Computed values

Within transition-state theory on r2SCAN+rVV10, the reaction CoCp(CO)2 → Co(C5H5)(CO)* + CO (CoCp(CO)2 = dicarbonyl(cyclopentadienyl)cobalt) at a full inhibitor layer of acetic acid (bound by AcOH + OH* → C2H3O2* + H2O; 0.7 per nm²) on SiOCH, modeled as methylated amorphous SiO₂ with 2.8 Si-CH₃ and 1.4 OH per nm² (A = 1.45 nm², P = 10 Pa) (remark: not checked against measurements; one patch of a glass that a learned potential made; the slab may have a lower form; with estimated vibrations) is found to have a log10(net TOF / s⁻¹) at 150 °C, without competing reactions of -18.3, a log10(net TOF / s⁻¹) at 250 °C, without competing reactions of -14.9 and a log10(net TOF / s⁻¹) at 350 °C, without competing reactions of -12.6. The reaction O-H* + ZnEt2 → O-ZnEt* + C2H6 (ZnEt2 = diethylzinc) on amorphous HfO2 with 6.7 OH per nm² (1.19 nm² cell, gas at 10 Pa) was studied in transition-state theory on HSE06-D3(BJ)//r2SCAN+rVV10 (remark: r2SCAN+rVV10 missed its lab check on sticking probabilities; one patch of a glass that a learned potential made), where its log10(net TOF / s⁻¹) at 150 °C, without competing reactions equals 4.1, its log10(net TOF / s⁻¹) at 250 °C, without competing reactions equals 3.5, its log10(net TOF / s⁻¹) at 350 °C, without competing reactions equals 2.8 and its log10(net TOF / s⁻¹) at 450 °C, without competing reactions equals 2.3. Within transition-state theory on r2SCAN+rVV10, the reaction Co(iPr-amd)2 → Co(iPr-amd)* + iPr-amd* (Co(iPr-amd)2 = bis(N,N'-diisopropylacetamidinato)cobalt) on pristine Ru(0001) (A = 1.57 nm², P = 10 Pa) (remark: this method missed its lab check on sticking probabilities; a higher saddle may lie on the way; crowded by its periodic images; the adsorbed molecule has a nearly broken bond; the product can fall back, so it assumes a further step that takes 1 s; with estimated vibrations) is found to have a log10(net TOF / s⁻¹) at 150 °C, without competing reactions of -1.4, a log10(net TOF / s⁻¹) at 250 °C, without competing reactions of -1.2, a log10(net TOF / s⁻¹) at 350 °C, without competing reactions of -1.1 and a log10(net TOF / s⁻¹) at 450 °C, without competing reactions of -1.0. The reaction [C4H9S]* + CCTBA → [C4H9S]Co2(CO)5(C6H10)* + CO (CCTBA = dicobalt hexacarbonyl tert-butylacetylene) at a full inhibitor layer of butanethiol (bound by BuSH → C4H9S* + ½ H2; 5.6 per nm²) on bare TiN(100) (1.78 nm² cell, gas at 10 Pa) was studied in transition-state theory on r2SCAN+rVV10 (remark: not checked against measurements; from a constrained structure, not a true saddle; its electronic state is in doubt; the final products' energy is unknown; the reference layer relaxed to a lower form; with estimated vibrations), where its log10(net TOF / s⁻¹) at 150 °C, without competing reactions equals -70.5, its log10(net TOF / s⁻¹) at 250 °C, without competing reactions equals -57.4 and its log10(net TOF / s⁻¹) at 350 °C, without competing reactions equals -48.5. The reaction Hf(NMe2)4 → Hf(NMe2)3* + NMe2* (Hf(NMe2)4 = tetrakis(dimethylamido)hafnium) at a full inhibitor layer of 1-octanethiol (bound by OctSH → C8H17S* + ½ H2; 6.1 per nm²), less one molecule per cell, on pristine W(110) (A = 1.48 nm², P = 10 Pa) was studied in transition-state theory on r2SCAN+rVV10 (remark: not checked against measurements; from a constrained structure, not a true saddle; the final products' energy is unknown; the inhibitors move aside, over an unknown barrier; with estimated vibrations), where its log10(net TOF / s⁻¹) at 150 °C, without competing reactions equals -81.8, its log10(net TOF / s⁻¹) at 250 °C, without competing reactions equals -67.5 and its log10(net TOF / s⁻¹) at 350 °C, without competing reactions equals -57.8. Within transition-state theory on rev-vdW-DF2//r2SCAN+rVV10, the reaction Ru(tmm)(CO)3 → Ru(tmm)(CO)2* + CO* (Ru(tmm)(CO)3 = tricarbonyl(trimethylenemethane)ruthenium) on bare Cu(111) (0.88 nm² cell, gas at 10 Pa) (remark: this method missed its lab check on sticking probabilities; a lower, reacted state exists; an approximate top, which may be no true saddle; the product can fall back, so it assumes a further step that takes 1 s) is found to have a log10(net TOF / s⁻¹) at 150 °C, without competing reactions of -0.9, a log10(net TOF / s⁻¹) at 250 °C, without competing reactions of -3.0, a log10(net TOF / s⁻¹) at 350 °C, without competing reactions of -4.6 and a log10(net TOF / s⁻¹) at 450 °C, without competing reactions of -5.7.